Q: What does PBEsol give for orthorhombic Ge1 La1 N1 O2 (Imma)?
A: The elastic Debye temperature is 525.9 K.

Task: estimate the LDA result for trigonal Ca1 Cl6 Cs1 La1 (P312) (remark: doubtful: it relaxed to a cell whose proportions differ from the given one's by over 8%).
Answer: elastic Debye temperature 132.6 K

Task: estimate the PBEsol result for trigonal ordered CsSnP$_{0.5}$Sb$_{0.5}$ (P3m1).
Answer: elastic Debye temperature 171.1 K

Task: estimate the HSE06 result for tetragonal Ir1 P2 Y1 (I$\bar{4}$m2).
Answer: elastic Debye temperature 376.9 K

Q: What does PBEsol give for NbMoGe4 (C2/m)?
A: The elastic Debye temperature is 514.6 K.

Q: What does PBEsol give for orthorhombic Co3 Ni1 V2 (Cmmm)?
A: The elastic Debye temperature is 533.1 K.

Q: What does PBEsol give for Zr2TiNi (P4mm)?
A: The elastic Debye temperature is 319.7 K.

Task: estimate the PBEsol result for rhombohedral ordered Ba$_{0.8}$Ca$_{0.2}$S (R$\bar{3}$m).
Answer: elastic Debye temperature 271.8 K

Task: estimate the PET-OMAD-S+D3(BJ) (machine-learned potential) result for InGaAlP3 (Cm).
Answer: elastic Debye temperature 366.4 K

Task: estimate the r2SCAN result for orthorhombic O4 Pb1 Si1 (C222$_1$).
Answer: elastic Debye temperature 202.4 K

Task: estimate the PBEsol result for trigonal Cu1 Ni1 Pb2 (P$\bar{3}$m1).
Answer: elastic Debye temperature 214.7 K

Experimentally, Rh0.75Ru0.25 (alloy, Fm-3m) has a Debye temperature of 396.9 K (calorimetric, from 1.4 to 4.2 K data, low-temperature specific heat).
Q: What does PBEsol give for RuRh3 (P4/mmm)?
A: The elastic Debye temperature is 537.2 K.

Task: estimate the HSE12s result for tetragonal Ca2 Pd1 Pt1 (P4/mmm).
Answer: elastic Debye temperature 221.7 K

Q: What does HSE06 give for monoclinic ordered ScP$_{0.25}$As$_{0.25}$Sb$_{0.5}$ (P2/m)?
A: The elastic Debye temperature is 373.7 K.

Q: What does HSE06 give for monoclinic Ca2 O6 Sr1 W1 (C2/m)?
A: The elastic Debye temperature is 406.0 K.

Q: What does rVV10 give for orthorhombic ordered CuSn$_{0.5}$Si$_{0.5}$O$_3$ (Pmm2) (remark: not the ground state)?
A: The elastic Debye temperature is 354.1 K.

Q: What does GFN1-xTB (tight binding) give for Be4Se3O (P-43m)?
A: The elastic Debye temperature is 537.8 K.

Q: What does r2SCAN give for orthorhombic La1 O4 W1 (Cmmm)?
A: The elastic Debye temperature is 363.1 K.

Q: What does HSE06 give for TlPbI3 (R-3)?
A: The elastic Debye temperature is 68.97 K.

Q: What does PBEsol give for Pt5PdGe2Si (Amm2)?
A: The elastic Debye temperature is 247.4 K.

Q: What does HSE06 give for orthorhombic In3 Mo2 Sb1 (Fmm2)?
A: The elastic Debye temperature is 322.1 K.

Q: What does PBEsol give for monoclinic Co1 Si1 Tl1 (P2$_1$/m)?
A: The elastic Debye temperature is 244.8 K.

Task: estimate the PBEsol result for orthorhombic ordered Sn$_{0.25}$Si$_{0.75}$ (Fmm2).
Answer: elastic Debye temperature 365.9 K

Q: What does PBEsol give for rhombohedral ordered Cd$_{0.4}$Zn$_{0.6}$Se$_{0.2}$Te$_{0.8}$ (R3m)?
A: The elastic Debye temperature is 199.6 K.